First-principles data

MgBeZnTe3 (P3m1), neutral Te vacancy (next to 3 Be and 1 Zn), 24-atom cell by HSE06 → mean outward relaxation of the nearest neighbours around the defect 0.003 Å, largest displacement of a host atom 1.578 Å
CoCuAl₂ (Fm-3m), neutral vacant cobalt site, 32 atoms/cell by r²SCAN → mean outward relaxation of the nearest neighbours around the defect 0.009 Å, largest displacement of a host atom 0.022 Å
Rh3CuAl4 (Pmmm), neutral Al-on-Rh antisite (site 1 of 2), 32-atom cell by r²SCAN → mean outward relaxation of the nearest neighbours around the defect 0.105 Å, largest displacement of a host atom 0.146 Å
Li2HgBr4 (I-42m), neutral Hg-on-Li antisite, 35-atom cell by r²SCAN → mean outward relaxation of the nearest neighbours around the defect 0.394 Å, largest displacement of a host atom 0.412 Å
ordered Cd₀.₂₅Zn₀.₇₅S₀.₅Se₀.₅ (P-4m2), neutral vacant zinc site (next to 4 Se), 32 atoms/cell by r²SCAN → mean outward relaxation of the nearest neighbours around the defect -0.108 Å, largest displacement of a host atom 0.112 Å
Y2Ru3PtSi4 (P-4m2), neutral Ru vacancy (site 1 of 3), 30-atom cell by r²SCAN → mean outward relaxation of the nearest neighbours around the defect -0.057 Å, largest displacement of a host atom 0.058 Å
Ti₅Ni₄P₄ (P-1), neutral antisite nickel on the phosphorus sublattice, 26 atoms/cell by r²SCAN → mean outward relaxation of the nearest neighbours around the defect 0.005 Å, largest displacement of a host atom 0.059 Å
MoTiTe4 (P-6m2), neutral Mo vacancy, 24-atom cell by r2SCAN+rVV10 → mean outward relaxation of the nearest neighbours around the defect -0.021 Å, largest displacement of a host atom 0.049 Å
Sr₃Ag₈In₃ (C2/m), neutral vacant strontium site (17-fold site), 28 atoms/cell by r²SCAN → mean outward relaxation of the nearest neighbours around the defect -0.037 Å, largest displacement of a host atom 0.119 Å
sodium hydride (NaH) (Fm-3m), neutral vacant hydrogen site, 54 atoms/cell by r²SCAN → mean outward relaxation of the nearest neighbours around the defect 0.055 Å, largest displacement of a host atom 0.055 Å
Rb3K2AuBi2 (R-3m), neutral Au vacancy, 32-atom cell by HSE06 → mean outward relaxation of the nearest neighbours around the defect -0.194 Å, largest displacement of a host atom 0.194 Å
CaScHf2N4 (Imma), neutral Hf vacancy (site 2 of 2), 32-atom cell by r²SCAN → mean outward relaxation of the nearest neighbours around the defect 0.109 Å, largest displacement of a host atom 0.154 Å
Ta₂NbWC₂ (P3m1), neutral vacant tantalum site (site 1 of 2), 24 atoms/cell by r²SCAN → mean outward relaxation of the nearest neighbours around the defect 0.059 Å, largest displacement of a host atom 0.084 Å
Pd₂Au₈Al (P-1), neutral vacant palladium site, 33 atoms/cell by r²SCAN → mean outward relaxation of the nearest neighbours around the defect -0.035 Å, largest displacement of a host atom 0.083 Å
Ga₃Se₄ (P-43m), neutral vacant selenium site, 28 atoms/cell by GGA-PBEsol → mean outward relaxation of the nearest neighbours around the defect -0.615 Å, largest displacement of a host atom 0.625 Å
ordered In₀.₁₂₅Al₀.₈₇₅N (Cm), neutral vacant aluminum site (site 1 of 5), 32 atoms/cell by r²SCAN → mean outward relaxation of the nearest neighbours around the defect 0.240 Å, largest displacement of a host atom 0.289 Å
AgGa₇ (Fm-3m), neutral antisite silver on the gallium sublattice (next to 2 Ag and 10 Ga), 32 atoms/cell by GGA-PBEsol → mean outward relaxation of the nearest neighbours around the defect -0.019 Å, largest displacement of a host atom 0.070 Å
BeHgGeSe₄ (I-4), neutral vacant germanium site, 35 atoms/cell by r²SCAN → mean outward relaxation of the nearest neighbours around the defect -0.322 Å, largest displacement of a host atom 0.591 Å
Hf2TiSiO8 (Cmm2), neutral O vacancy (site 3 of 4), 24-atom cell by r²SCAN (remark: doubtful: the result may have an error that comes from the set-up or the analysis) → mean outward relaxation of the nearest neighbours around the defect 0.226 Å
Ca₂Pt₄Zn₃Ga (P-4m2), neutral vacant platinum site (site 1 of 3), 30 atoms/cell by r²SCAN → mean outward relaxation of the nearest neighbours around the defect -0.202 Å, largest displacement of a host atom 0.209 Å
K₂VBr₆ (Fm-3m), neutral vacant potassium site, 36 atoms/cell by r²SCAN → mean outward relaxation of the nearest neighbours around the defect 0.001 Å, largest displacement of a host atom 0.101 Å
Fe₁₃Si₃ (Pm-3m), neutral vacant silicon site, 32 atoms/cell by GGA-PBEsol → mean outward relaxation of the nearest neighbours around the defect -0.089 Å, largest displacement of a host atom 0.090 Å
double perovskite Ba₂UZnO₆, neutral antisite zinc on the uranium sublattice, 40 atoms/cell by GGA-PBEsol → mean outward relaxation of the nearest neighbours around the defect 0.003 Å, largest displacement of a host atom 0.199 Å
ZrAuAl₂ (P4/mmm), neutral vacant aluminum site, 32 atoms/cell by r²SCAN → mean outward relaxation of the nearest neighbours around the defect -0.027 Å, largest displacement of a host atom 0.079 Å
Ba₆PtAu₂Zn (R3), neutral vacant barium site (site 1 of 2), 30 atoms/cell by r²SCAN → mean outward relaxation of the nearest neighbours around the defect -0.674 Å, largest displacement of a host atom 2.584 Å
Sc₈C₅ (C2/m), neutral vacant scandium site (site 3 of 3), 26 atoms/cell by r²SCAN → mean outward relaxation of the nearest neighbours around the defect 0.222 Å, largest displacement of a host atom 0.409 Å
CaRuIrSi₂ (I-4m2), neutral antisite silicon on the ruthenium sublattice, 25 atoms/cell by r²SCAN → mean outward relaxation of the nearest neighbours around the defect 0.096 Å, largest displacement of a host atom 0.097 Å
Ti10CuSb5 (C2), neutral Ti vacancy (15-fold site), 32-atom cell by r²SCAN → mean outward relaxation of the nearest neighbours around the defect 0.010 Å, largest displacement of a host atom 0.149 Å
ordered In₀.₄Al₀.₆P₀.₄As₀.₆ (Cm), neutral antisite aluminum on the phosphorus sublattice (next to 4 Al), 30 atoms/cell by r²SCAN → mean outward relaxation of the nearest neighbours around the defect 0.141 Å, largest displacement of a host atom 0.230 Å
Sc₄Pd₂AuAg (R-3m), neutral vacant palladium site, 32 atoms/cell by r²SCAN → mean outward relaxation of the nearest neighbours around the defect -0.006 Å, largest displacement of a host atom 0.035 Å
IrPd3Ni4Si8 (Cm), neutral Pd vacancy (next to 2 Ni, 2 Pd and 6 Si), 32-atom cell by r²SCAN → mean outward relaxation of the nearest neighbours around the defect -0.086 Å, largest displacement of a host atom 0.229 Å
ordered Ga₀.₂₅Al₀.₇₅P (Amm2), neutral vacant phosphorus site (next to 4 Al), 32 atoms/cell by r²SCAN → mean outward relaxation of the nearest neighbours around the defect -0.155 Å, largest displacement of a host atom 0.339 Å